Calculated properties

We ran RPBE//rev-vdW-DF2 on 1,3-cyclohexadiene on Ru(10-11) (1.59 nm² cell, chd: 1,3-cyclohexadiene) (remark: not checked against measurements; lies above a mixture of thinner and denser layers in rev-vdW-DF2) and found that its mean adsorption energy per adsorbate at 3.2 per nm² (negative values mean binding) is -0.13 eV.